Relaxed structures from a DFT study of these cases:
- the reaction LaBr2* + Cl* + HBr(g) → LaBr3* + HCl(g) at a top La atom (originally bonded to 8 Cl) on LaCl3(10-10)
- the reaction LaBr3* → La vacancy + LaBr3(g) at a top La atom (originally bonded to 8 Cl) on LaCl3(10-10)
- the reaction La* + 3 Cl* → La vacancy + LaCl3(g) at a top La atom (originally bonded to 8 Cl) on LaCl3(10-10)
- the reaction La* + 3 Cl* + 3 HBr(g) → La vacancy + LaBr3(g) + 3 HCl(g) at a top La atom (originally bonded to 8 Cl) on LaCl3(10-10)
- the etch reaction LaCl3(s) + 3 HBr(g) → LaBr3(g) + 3 HCl(g) of bulk LaCl3 (P63/m)
- a top La atom (originally bonded to 8 Cl) carrying 2 Br (the surface has 2 Cl fewer) on LaCl3(10-10)
- a top La atom (originally bonded to 8 Cl) carrying 3 Br (the surface has 3 Cl fewer) on LaCl3(10-10)

They can include metastable forms and reference structures, such as a clean host or a free molecule. Learned potentials proposed many of the starting structures, and made any amorphous part.

A slab (Br3Cl69La24), relaxed in r2SCAN+rVV10 with the first 24 atoms held:
96
Lattice="14.9225 0 0 7.4612 13.1115 0 0 0 32.5" pbc="T T F"
Cl 4.605 1.092 6.001
Cl 12.065 1.092 6
Cl 4.604 5.463 6
Cl 12.065 5.463 6
Cl 12.065 9.834 6
Cl 19.526 9.833 6.001
Cl 1.692 1.092 7.381
Cl 9.152 1.092 7.381
Cl 9.153 5.463 7.381
Cl 16.614 5.463 7.381
Cl 9.153 9.833 7.381
Cl 16.614 9.833 7.381
La 3.735 3.277 7.649
La 11.196 3.277 7.649
La 11.196 7.648 7.649
La 18.657 7.647 7.649
La 11.196 12.018 7.649
La 18.657 12.018 7.649
Cl 6.613 3.278 7.957
Cl 14.074 3.277 7.956
Cl 6.613 7.648 7.957
Cl 14.074 7.648 7.956
Cl 14.074 12.018 7.957
Cl 21.535 12.018 7.956
Cl 4.499 1.092 9.485
Cl 11.958 1.091 9.483
Cl 4.498 5.463 9.485
Cl 11.958 5.462 9.485
Cl 11.96 9.834 9.485
Cl 19.42 9.834 9.484
La 7.431 1.092 9.771
La 14.887 1.091 9.77
La 7.428 5.464 9.769
La 14.888 5.46 9.768
La 7.427 9.835 9.769
La 14.891 9.834 9.769
Cl 1.933 3.276 9.968
Cl 9.397 3.278 9.969
Cl 9.395 7.649 9.969
Cl 16.857 7.647 9.969
Cl 9.396 12.019 9.97
Cl 16.859 12.019 9.968
Cl 6.289 3.277 11.383
Cl 13.74 3.27 11.387
Cl 13.747 7.649 11.38
Cl 6.282 7.653 11.387
Cl 13.753 12.02 11.386
Cl 21.209 12.018 11.39
Cl 1.169 1.095 12.468
Cl 8.644 1.09 12.475
Cl 8.637 5.465 12.467
Cl 16.091 5.455 12.464
Cl 8.633 9.833 12.466
Cl 16.102 9.836 12.47
Cl 5.527 1.094 13.88
Cl 12.983 1.069 13.922
Cl 5.524 5.464 13.88
Cl 12.98 5.462 13.877
Cl 12.987 9.835 13.877
Cl 20.449 9.851 13.921
La 7.491 3.284 14.083
La 14.942 3.275 14.088
La 14.95 7.641 14.074
La 7.488 7.651 14.084
La 7.511 12.019 14.086
La 14.957 12.018 14.089
Cl 2.963 3.279 14.361
Cl 10.416 3.285 14.408
Cl 17.881 7.636 14.368
Cl 10.429 7.654 14.359
Cl 10.432 12.023 14.361
Cl 17.883 12.009 14.435
Cl 0.864 1.113 15.888
Cl 8.287 1.106 15.892
Cl 8.305 5.482 15.892
Cl 15.76 5.453 15.892
Cl 8.33 9.815 15.885
Cl 15.747 9.805 15.89
La 3.733 1.097 16.201
La 11.158 1.108 16.245
La 3.721 5.447 16.202
La 11.188 5.5 16.207
La 11.196 9.84 16.201
La 18.616 9.784 16.239
Cl 5.771 3.284 16.474
Cl 13.203 3.288 16.48
Cl 5.756 7.636 16.484
Cl 13.231 7.649 16.472
Cl 13.236 12.02 16.476
Br 20.766 12.011 16.71
Cl 10.31 12.025 17.839
Cl 2.856 3.271 17.853
Cl 17.75 7.603 17.867
Cl 10.319 7.675 17.856
Br 10.244 3.317 18.078
Br 17.613 11.999 18.056

A slab (Br3Cl69La24), relaxed in r2SCAN+rVV10 with the first 24 atoms held:
96
Lattice="14.9225 0 0 7.4612 13.1115 0 0 0 32.5" pbc="T T F"
Cl 4.605 1.092 6.001
Cl 12.065 1.092 6
Cl 4.604 5.463 6
Cl 12.065 5.463 6
Cl 12.065 9.834 6
Cl 19.526 9.833 6.001
Cl 1.692 1.092 7.381
Cl 9.152 1.092 7.381
Cl 9.153 5.463 7.381
Cl 16.614 5.463 7.381
Cl 9.153 9.833 7.381
Cl 16.614 9.833 7.381
La 3.735 3.277 7.649
La 11.196 3.277 7.649
La 11.196 7.648 7.649
La 18.657 7.647 7.649
La 11.196 12.018 7.649
La 18.657 12.018 7.649
Cl 6.613 3.278 7.957
Cl 14.074 3.277 7.956
Cl 6.613 7.648 7.957
Cl 14.074 7.648 7.956
Cl 14.074 12.018 7.957
Cl 21.535 12.018 7.956
Cl 4.499 1.092 9.485
Cl 11.958 1.092 9.482
Cl 4.498 5.462 9.484
Cl 11.958 5.463 9.484
Cl 11.959 9.834 9.484
Cl 19.419 9.833 9.484
La 7.429 1.092 9.777
La 14.888 1.092 9.766
La 7.429 5.46 9.77
La 14.889 5.464 9.767
La 7.427 9.832 9.767
La 14.89 9.836 9.77
Cl 1.934 3.278 9.968
Cl 9.397 3.273 9.974
Cl 9.396 7.645 9.969
Cl 16.857 7.65 9.969
Cl 9.395 12.018 9.969
Cl 16.858 12.023 9.974
Cl 6.286 3.274 11.387
Cl 13.74 3.278 11.378
Cl 6.286 7.643 11.38
Cl 13.747 7.653 11.38
Cl 13.746 12.022 11.386
Cl 21.202 12.017 11.378
Cl 1.164 1.092 12.461
Cl 8.627 1.092 12.508
Cl 8.637 5.455 12.476
Cl 16.088 5.466 12.463
Cl 8.627 9.83 12.464
Cl 16.098 9.841 12.475
Cl 5.515 1.092 13.903
Cl 12.975 1.092 13.883
Cl 5.513 5.467 13.877
Cl 12.973 5.468 13.877
Cl 12.974 9.828 13.877
Cl 20.434 9.827 13.877
La 7.476 3.292 14.096
La 14.943 3.281 14.072
La 7.483 7.645 14.083
La 14.943 7.65 14.083
La 7.482 12.015 14.073
La 14.937 12.003 14.096
Cl 2.945 3.275 14.36
Cl 10.411 3.267 14.447
Cl 17.873 7.641 14.364
Cl 10.411 7.655 14.365
Cl 10.406 12.021 14.36
Cl 17.873 12.028 14.446
Cl 0.827 1.092 15.885
Cl 8.301 5.471 15.906
Cl 15.749 5.467 15.889
Cl 8.288 9.829 15.889
Cl 15.762 9.824 15.906
Br 8.252 1.091 16.118
La 3.695 1.092 16.208
La 3.698 5.457 16.202
La 11.19 5.496 16.216
La 11.16 9.838 16.202
La 18.651 9.799 16.216
La 11.264 1.092 16.263
Cl 5.719 3.316 16.477
Cl 13.244 3.296 16.469
Cl 5.757 7.635 16.476
Cl 13.219 7.66 16.475
Cl 13.181 11.98 16.477
Cl 20.705 12 16.469
Cl 2.808 3.269 17.845
Cl 10.269 12.027 17.844
Cl 17.76 7.625 17.858
Cl 10.298 7.671 17.858
Br 10.354 3.327 18.125
Br 17.815 11.968 18.125

A slab (Br3Cl69La24), relaxed in r2SCAN+rVV10 with the first 24 atoms held:
96
Lattice="14.9225 0 0 7.4612 13.1115 0 0 0 32.5" pbc="T T F"
Cl 4.605 1.092 6.001
Cl 12.065 1.092 6
Cl 4.604 5.463 6
Cl 12.065 5.463 6
Cl 12.065 9.834 6
Cl 19.526 9.833 6.001
Cl 1.692 1.092 7.381
Cl 9.152 1.092 7.381
Cl 9.153 5.463 7.381
Cl 16.614 5.463 7.381
Cl 9.153 9.833 7.381
Cl 16.614 9.833 7.381
La 3.735 3.277 7.649
La 11.196 3.277 7.649
La 11.196 7.648 7.649
La 18.657 7.647 7.649
La 11.196 12.018 7.649
La 18.657 12.018 7.649
Cl 6.613 3.278 7.957
Cl 14.074 3.277 7.956
Cl 6.613 7.648 7.957
Cl 14.074 7.648 7.956
Cl 14.074 12.018 7.957
Cl 21.535 12.018 7.956
Cl 4.496 1.091 9.485
Cl 11.961 1.095 9.488
Cl 4.496 5.464 9.485
Cl 11.962 5.461 9.487
Cl 11.96 9.83 9.484
Cl 19.421 9.837 9.485
La 7.424 1.089 9.765
La 14.891 1.093 9.774
La 7.424 5.465 9.765
La 14.892 5.461 9.774
La 7.429 9.835 9.769
La 14.89 9.831 9.769
Cl 1.935 3.277 9.968
Cl 9.392 3.277 9.97
Cl 9.395 7.649 9.964
Cl 16.859 7.648 9.966
Cl 9.397 12.019 9.966
Cl 16.857 12.018 9.964
Cl 6.277 3.278 11.381
Cl 13.759 3.278 11.407
Cl 13.76 7.644 11.394
Cl 6.284 7.658 11.383
Cl 13.745 12.008 11.382
Cl 21.221 12.023 11.394
Cl 1.201 1.09 12.468
Cl 8.616 1.078 12.453
Cl 8.616 5.478 12.453
Cl 16.125 5.465 12.468
Cl 8.656 9.832 12.463
Cl 16.118 9.834 12.463
Cl 5.529 1.082 13.883
Cl 13.053 1.077 13.944
Cl 5.529 5.472 13.885
Cl 13.054 5.478 13.944
Cl 13.012 9.827 13.888
Cl 20.473 9.839 13.888
La 7.469 3.277 14.076
La 15.01 3.279 14.094
La 7.511 7.655 14.077
La 14.989 7.656 14.092
La 7.528 12.012 14.092
La 14.971 12.011 14.078
Br 10.517 3.278 14.254
Cl 2.998 3.277 14.377
Cl 10.45 7.651 14.374
Cl 17.92 7.656 14.37
Cl 10.458 12.011 14.369
Cl 17.911 12.015 14.375
Cl 0.905 1.069 15.899
Cl 8.316 1.075 15.876
Cl 8.318 5.48 15.877
Cl 15.826 5.487 15.899
Cl 8.335 9.833 15.898
Cl 15.796 9.833 15.899
La 3.76 1.088 16.218
La 3.76 5.468 16.219
La 11.213 9.847 16.21
La 18.676 9.819 16.21
La 11.196 1.029 16.256
La 11.196 5.525 16.255
Cl 5.798 3.277 16.484
Cl 5.796 7.652 16.481
Cl 13.253 7.674 16.505
Cl 13.258 12.014 16.48
Cl 20.715 11.992 16.506
Br 13.338 3.278 16.711
Cl 2.881 3.278 17.856
Cl 17.807 7.648 17.866
Cl 10.315 7.693 17.879
Cl 10.347 12.019 17.866
Cl 17.776 11.975 17.88
Br 10.171 3.277 18.025

A slab (Br3Cl69La24), relaxed in r2SCAN+rVV10 with the first 24 atoms held:
96
Lattice="14.9225 0 0 7.4612 13.1115 0 0 0 32.5" pbc="T T F"
Cl 4.605 1.092 6.001
Cl 12.065 1.092 6
Cl 4.604 5.463 6
Cl 12.065 5.463 6
Cl 12.065 9.834 6
Cl 19.526 9.833 6.001
Cl 1.692 1.092 7.381
Cl 9.152 1.092 7.381
Cl 9.153 5.463 7.381
Cl 16.614 5.463 7.381
Cl 9.153 9.833 7.381
Cl 16.614 9.833 7.381
La 3.735 3.277 7.649
La 11.196 3.277 7.649
La 11.196 7.648 7.649
La 18.657 7.647 7.649
La 11.196 12.018 7.649
La 18.657 12.018 7.649
Cl 6.613 3.278 7.957
Cl 14.074 3.277 7.956
Cl 6.613 7.648 7.957
Cl 14.074 7.648 7.956
Cl 14.074 12.018 7.957
Cl 21.535 12.018 7.956
Cl 4.496 1.09 9.485
Cl 11.962 1.095 9.488
Cl 4.495 5.464 9.485
Cl 11.962 5.461 9.488
Cl 11.96 9.829 9.484
Cl 19.421 9.837 9.484
La 7.424 1.087 9.765
La 14.891 1.092 9.774
La 7.423 5.466 9.763
La 14.892 5.462 9.773
La 7.428 9.836 9.77
La 14.891 9.831 9.77
Cl 1.936 3.277 9.968
Cl 9.391 3.277 9.97
Cl 9.395 7.649 9.964
Cl 16.86 7.649 9.967
Cl 9.398 12.018 9.967
Cl 16.858 12.018 9.964
Cl 6.276 3.276 11.379
Cl 13.762 3.278 11.407
Cl 13.763 7.644 11.395
Cl 6.282 7.66 11.382
Cl 13.747 12.006 11.385
Cl 21.219 12.024 11.395
Cl 8.611 5.483 12.448
Cl 1.203 1.087 12.468
Cl 8.616 1.071 12.453
Cl 16.129 5.465 12.466
Cl 8.654 9.832 12.465
Cl 16.122 9.839 12.468
Cl 5.53 1.078 13.885
Cl 13.055 1.084 13.944
Cl 5.529 5.472 13.881
Cl 13.059 5.477 13.943
Cl 13.014 9.826 13.891
Cl 20.471 9.839 13.89
La 7.47 3.278 14.069
La 15.016 3.278 14.091
La 7.509 7.655 14.077
La 14.993 7.655 14.093
La 7.524 12.012 14.096
La 14.972 12.012 14.086
Br 10.524 3.286 14.211
Cl 3.001 3.273 14.375
Cl 10.447 7.647 14.372
Cl 17.924 7.653 14.371
Cl 10.457 12.006 14.372
Cl 17.904 12.023 14.413
Cl 0.905 1.065 15.899
Cl 8.318 1.1 15.877
Cl 8.317 5.469 15.875
Cl 15.831 5.487 15.897
Cl 8.332 9.832 15.901
Cl 15.799 9.824 15.902
La 3.761 1.082 16.219
La 3.762 5.461 16.217
La 11.192 5.507 16.246
La 11.213 9.838 16.21
La 18.681 9.806 16.217
La 11.196 1.08 16.252
Cl 5.795 3.277 16.481
Cl 5.801 7.646 16.483
Cl 13.25 7.666 16.502
Cl 13.264 12.012 16.484
Cl 20.697 12.001 16.499
Br 13.356 3.285 16.72
Cl 10.232 3.296 17.813
Cl 2.877 3.271 17.855
Cl 17.812 7.636 17.87
Cl 10.313 7.678 17.874
Cl 10.35 12.013 17.866
Br 17.727 11.995 18.085
